Computed values

PbZrO<sub>2</sub>Se [P4/mmm, no. 123] (at 5 GPa) was studied in DFT (PBEsol), where its volumetric change equals -4.283 %.